Relaxed structures from a DFT study of C on O's site next to Ta on Hf's site in HfO2 (Pca21); at a 4-fold site of O

They can include metastable forms, forms that only their symmetry keeps from distorting, and reference structures, such as a clean host or a free molecule. Many lattices were held, and may come from another functional. Learned potentials proposed many of the starting structures, and made any amorphous part.

A supercell with the defect (1 C, 31 Hf, 63 O and 1 Ta atoms, charge -3), relaxed in r2SCAN:
96
Lattice="10.4922 0 0 0 5.0301 10.1176 5.2461 -10.0602 0" pbc="T T T"
Hf 5.412 -8.898 0.003
Hf 2.784 -1.204 0.013
Ta 5.808 -3.763 0.082
Hf 8.029 -1.298 0.089
O 4.077 -4.793 1.188
O 6.604 -0.238 1.235
O 11.902 -5.23 1.267
O 9.293 -4.862 1.261
O 1.395 -0.211 1.279
O 3.996 0.208 1.26
O 9.263 0.196 1.259
O 6.626 -5.321 1.392
O 11.192 -7.909 1.818
O 8.577 -7.201 1.842
O 13.824 -7.179 1.83
O 11.182 -2.877 1.825
O 5.918 -7.926 1.858
O 3.279 -2.131 1.867
O 8.579 -2.082 1.961
O 5.855 -2.923 2.075
Hf 5.065 -6.162 2.52
Hf 10.312 -6.206 2.538
Hf 12.965 -3.87 2.509
Hf 7.681 -3.847 2.483
Hf 5.041 -1.158 2.541
Hf 2.439 1.195 2.526
Hf 7.708 1.158 2.483
Hf 10.356 -1.161 2.551
O 6.496 -0.21 3.74
O 11.724 -5.234 3.796
O 3.849 -4.829 3.78
O 9.114 -4.827 3.796
O 1.229 -0.176 3.812
O 3.837 0.186 3.769
O 9.109 0.217 3.779
O 6.481 -5.233 3.853
O 12.439 -7.901 4.275
O 9.782 -7.202 4.318
O 15.059 -7.179 4.349
O 12.433 -2.875 4.33
O 7.208 -2.882 4.415
O 4.566 -2.129 4.4
O 9.846 -2.149 4.386
O 1.949 2.164 4.391
Hf 8.068 -1.181 5.033
Hf 5.42 1.15 4.985
Hf 8.074 -6.175 5.094
Hf 13.297 -6.221 5.063
Hf 10.679 -3.883 5.085
Hf 5.453 -3.834 5.084
Hf 2.802 -1.188 5.08
Hf 10.664 1.195 5.062
O 6.636 -0.213 6.239
O 11.953 -5.212 6.334
O 14.549 -4.836 6.316
O 11.889 -0.191 6.322
O 4.032 0.222 6.274
O 9.271 0.174 6.29
O 6.673 -5.227 6.365
O 9.328 -4.871 6.354
O 5.955 2.19 6.658
O 3.305 -2.181 6.846
O 8.604 2.852 6.82
O 5.945 -2.878 6.927
O 11.199 -2.845 6.861
O 8.564 -2.175 6.869
O 0.681 2.165 6.887
O 3.347 2.865 6.932
Hf 7.627 1.12 7.544
Hf 15.527 -6.202 7.593
Hf 7.703 -3.857 7.628
Hf 12.946 -3.847 7.622
Hf 10.312 -1.158 7.569
Hf 5.089 -1.108 7.635
Hf 2.447 1.163 7.572
Hf 5.176 3.734 7.708
O 3.651 0.031 8.715
O 11.609 -5.047 8.825
O 9.14 0.258 8.81
O 6.431 -5.252 8.875
O 9.046 -4.905 8.87
O 14.287 -4.896 8.857
O 11.653 -0.207 8.861
C 6.464 -0.085 8.925
O 6.91 2.585 8.938
O 12.395 -2.829 9.43
O 4.519 -2.228 9.4
O 9.746 -2.161 9.355
O 1.903 2.147 9.41
O 9.747 2.833 9.444
O 7.187 -2.914 9.469
O 4.544 2.791 9.517
Hf 10.61 -3.822 10.111
Hf 13.298 -1.151 10.108
Hf 8.006 -1.087 10.085
Hf 10.657 1.138 10.105

A supercell with the defect (1 C, 31 Hf, 63 O and 1 Ta atoms, charge -3), relaxed in HSE06:
96
Lattice="10.4922 0 0 0 5.0301 10.1176 5.2461 -10.0602 0" pbc="T T T"
Hf 5.413 -8.891 0.016
Hf 2.783 -1.212 0.022
Ta 5.815 -3.763 0.087
Hf 8.043 -1.309 0.1
O 4.087 -4.805 1.189
O 6.623 -0.227 1.229
O 11.913 -5.22 1.267
O 9.301 -4.871 1.263
O 1.411 -0.202 1.286
O 4.011 0.198 1.262
O 9.279 0.182 1.265
O 6.63 -5.315 1.4
O 5.928 -7.917 1.85
O 11.203 -7.899 1.806
O 8.586 -7.211 1.831
O 13.836 -7.194 1.817
O 11.193 -2.866 1.809
O 3.291 -2.141 1.857
O 8.596 -2.096 1.95
O 5.87 -2.905 2.06
Hf 5.066 -6.163 2.524
Hf 10.311 -6.212 2.544
Hf 12.965 -3.867 2.515
Hf 7.679 -3.845 2.485
Hf 5.044 -1.158 2.547
Hf 2.442 1.2 2.535
Hf 7.71 1.16 2.489
Hf 10.362 -1.165 2.561
O 6.484 -0.197 3.741
O 11.712 -5.224 3.793
O 3.837 -4.841 3.78
O 9.102 -4.839 3.798
O 1.219 -0.164 3.816
O 3.829 0.178 3.774
O 9.098 0.204 3.783
O 6.468 -5.221 3.859
O 12.433 -7.889 4.264
O 9.777 -7.211 4.311
O 15.052 -7.19 4.339
O 12.426 -2.862 4.313
O 7.202 -2.87 4.404
O 9.84 -2.158 4.377
O 4.56 -2.14 4.387
O 1.943 2.176 4.38
Hf 8.07 -1.185 5.043
Hf 5.422 1.155 4.998
Hf 8.074 -6.176 5.1
Hf 13.3 -6.224 5.068
Hf 10.681 -3.882 5.09
Hf 5.457 -3.827 5.094
Hf 2.805 -1.194 5.087
Hf 10.664 1.199 5.068
O 6.654 -0.195 6.243
O 11.972 -5.193 6.324
O 14.569 -4.848 6.318
O 11.903 -0.18 6.325
O 4.047 0.208 6.277
O 9.286 0.164 6.293
O 6.691 -5.213 6.371
O 9.344 -4.884 6.354
O 5.965 2.202 6.66
O 11.206 -2.832 6.844
O 3.313 -2.197 6.83
O 8.61 2.847 6.813
O 5.955 -2.865 6.916
O 8.572 -2.184 6.86
O 0.688 2.176 6.876
O 3.352 2.852 6.918
Hf 15.526 -6.205 7.6
Hf 7.7 -3.848 7.639
Hf 12.941 -3.844 7.627
Hf 10.313 -1.162 7.574
Hf 5.088 -1.111 7.646
Hf 7.628 1.126 7.558
Hf 2.445 1.165 7.577
Hf 5.165 3.731 7.715
O 3.631 0.006 8.704
O 11.574 -5.023 8.804
O 9.134 0.247 8.813
O 6.41 -5.238 8.881
O 9.022 -4.918 8.874
O 14.263 -4.914 8.859
O 11.641 -0.197 8.863
C 6.46 -0.078 8.928
O 6.91 2.596 8.951
O 9.735 -2.172 9.344
O 12.386 -2.819 9.417
O 4.511 -2.241 9.387
O 1.896 2.155 9.397
O 9.744 2.82 9.433
O 7.177 -2.903 9.461
O 4.539 2.783 9.503
Hf 10.607 -3.817 10.115
Hf 13.297 -1.158 10.114
Hf 8.002 -1.083 10.088
Hf 10.657 1.137 10.11

A supercell with the defect (1 C, 31 Hf, 63 O and 1 Ta atoms, charge -3), relaxed in PBEsol:
96
Lattice="10.4922 0 0 0 5.0301 10.1176 5.2461 -10.0602 0" pbc="T T T"
Hf 5.414 -8.897 -0.001
Hf 2.785 -1.203 0.01
Ta 5.801 -3.767 0.08
Hf 8.029 -1.298 0.088
O 4.079 -4.788 1.187
O 6.603 -0.234 1.241
O 11.901 -5.23 1.273
O 9.295 -4.86 1.27
O 1.395 -0.21 1.282
O 3.995 0.21 1.264
O 9.262 0.198 1.264
O 6.624 -5.317 1.392
O 11.192 -7.91 1.816
O 8.577 -7.197 1.84
O 13.823 -7.176 1.828
O 11.182 -2.877 1.823
O 5.917 -7.925 1.856
O 3.28 -2.13 1.864
O 8.576 -2.08 1.961
O 5.863 -2.92 2.056
Hf 5.062 -6.161 2.517
Hf 10.313 -6.208 2.539
Hf 12.963 -3.87 2.509
Hf 7.685 -3.85 2.485
Hf 5.041 -1.158 2.537
Hf 10.354 -1.158 2.548
Hf 2.436 1.196 2.525
Hf 7.707 1.157 2.48
O 6.499 -0.213 3.744
O 11.726 -5.235 3.802
O 3.851 -4.827 3.784
O 9.116 -4.825 3.804
O 1.23 -0.177 3.816
O 3.838 0.187 3.773
O 9.11 0.22 3.785
O 6.484 -5.235 3.853
O 12.437 -7.902 4.274
O 9.781 -7.202 4.319
O 15.058 -7.176 4.348
O 12.432 -2.877 4.329
O 7.205 -2.882 4.407
O 4.566 -2.13 4.395
O 9.845 -2.148 4.383
O 1.949 2.163 4.39
Hf 8.07 -1.18 5.03
Hf 5.422 1.146 4.982
Hf 8.075 -6.175 5.094
Hf 13.297 -6.221 5.063
Hf 10.678 -3.884 5.085
Hf 5.454 -3.836 5.082
Hf 2.802 -1.188 5.076
Hf 10.664 1.194 5.061
O 6.631 -0.217 6.243
O 11.947 -5.216 6.341
O 14.544 -4.834 6.32
O 11.886 -0.194 6.326
O 4.029 0.223 6.278
O 9.267 0.177 6.296
O 6.669 -5.228 6.368
O 9.326 -4.871 6.362
O 5.953 2.184 6.66
O 3.305 -2.179 6.845
O 8.599 2.855 6.825
O 5.946 -2.88 6.923
O 11.199 -2.848 6.862
O 8.565 -2.174 6.864
O 0.679 2.163 6.886
O 3.346 2.868 6.931
Hf 7.621 1.115 7.546
Hf 15.525 -6.201 7.592
Hf 7.702 -3.856 7.627
Hf 12.946 -3.85 7.62
Hf 10.31 -1.158 7.566
Hf 5.085 -1.108 7.63
Hf 2.445 1.163 7.569
Hf 5.176 3.732 7.706
O 3.655 0.038 8.72
O 11.621 -5.058 8.835
O 9.141 0.261 8.815
O 6.437 -5.254 8.879
O 9.054 -4.904 8.875
O 14.295 -4.89 8.862
O 11.655 -0.21 8.866
C 6.463 -0.093 8.925
O 6.903 2.577 8.942
O 12.394 -2.832 9.426
O 4.518 -2.222 9.397
O 9.745 -2.159 9.353
O 1.901 2.146 9.408
O 9.748 2.838 9.44
O 7.187 -2.912 9.466
O 4.541 2.786 9.515
Hf 10.612 -3.823 10.108
Hf 13.296 -1.151 10.104
Hf 8.011 -1.08 10.085
Hf 10.657 1.14 10.105

A supercell with the defect (1 C, 31 Hf, 63 O and 1 Ta atoms, charge -3), relaxed in RPBE:
96
Lattice="10.4922 0 0 0 5.0301 10.1176 5.2461 -10.0602 0" pbc="T T T"
Hf 2.786 -1.197 0
Ta 5.804 -3.765 0.072
Hf 8.011 -1.313 0.091
O 4.065 -4.773 1.182
O 6.58 -0.255 1.237
O 9.243 0.206 1.249
O 11.888 -5.244 1.263
O 9.281 -4.846 1.256
O 1.378 -0.222 1.268
O 3.978 0.223 1.254
O 6.617 -5.327 1.372
O 11.173 -7.929 1.838
O 13.804 -7.156 1.848
O 11.162 -2.896 1.848
O 5.898 -7.941 1.874
O 8.56 -7.18 1.857
O 3.258 -2.112 1.886
O 8.551 -2.06 1.997
O 5.829 -2.957 2.099
Hf 5.061 -6.162 2.511
Hf 10.311 -6.202 2.528
Hf 7.682 -3.851 2.476
Hf 12.965 -3.874 2.5
Hf 5.039 -1.162 2.53
Hf 10.354 -1.156 2.541
Hf 2.435 1.194 2.515
Hf 7.708 1.156 2.47
O 6.514 -0.232 3.734
O 6.5 -5.254 3.839
O 11.74 -5.25 3.793
O 3.865 -4.813 3.778
O 9.131 -4.81 3.79
O 1.244 -0.192 3.805
O 3.849 0.197 3.76
O 9.126 0.237 3.772
O 12.453 -7.92 4.289
O 9.793 -7.186 4.331
O 15.073 -7.159 4.366
O 7.225 -2.909 4.438
O 12.45 -2.896 4.353
O 4.583 -2.11 4.423
O 9.863 -2.13 4.406
O 1.964 2.146 4.41
Hf 8.069 -1.18 5.018
Hf 5.421 1.144 4.967
Hf 8.075 -6.173 5.084
Hf 13.294 -6.22 5.056
Hf 10.679 -3.885 5.077
Hf 5.451 -3.841 5.07
Hf 2.802 -1.186 5.073
Hf 10.665 1.193 5.055
O 6.614 -0.239 6.233
O 11.927 -5.233 6.34
O 14.523 -4.817 6.311
O 11.874 -0.205 6.315
O 4.014 0.241 6.27
O 9.253 0.187 6.282
O 6.648 -5.246 6.354
O 9.306 -4.852 6.35
O 5.938 2.172 6.658
O 8.592 2.862 6.831
O 5.926 -2.899 6.945
O 11.185 -2.865 6.883
O 3.289 -2.154 6.875
O 8.548 -2.156 6.886
O 11.159 2.146 6.909
O 3.335 2.889 6.955
Hf 7.621 1.108 7.53
Hf 15.522 -6.199 7.584
Hf 7.701 -3.861 7.612
Hf 12.95 -3.85 7.617
Hf 10.31 -1.156 7.558
Hf 5.093 -1.103 7.625
Hf 2.452 1.163 7.563
Hf 5.183 3.738 7.697
O 3.69 0.08 8.731
O 11.645 -5.073 8.842
O 9.15 0.278 8.802
O 6.454 -5.27 8.866
O 9.074 -4.888 8.862
O 14.314 -4.875 8.853
O 11.675 -0.222 8.853
C 6.472 -0.094 8.917
O 6.907 2.569 8.923
O 4.535 -2.201 9.42
O 9.764 -2.141 9.372
O 1.916 2.132 9.431
O 7.201 -2.928 9.482
O 12.413 -2.846 9.454
O 4.553 2.802 9.541
O 9.756 2.853 9.466
Hf 5.408 -3.875 10.103
Hf 10.615 -3.824 10.103
Hf 8.008 -1.086 10.072
Hf 13.304 -1.139 10.094
Hf 10.66 1.139 10.097
